With HSE06, we obtain for Ti$_6$Al$_3$CN$_2$ (space group #12) a heat of formation of -1.08 eV per atom.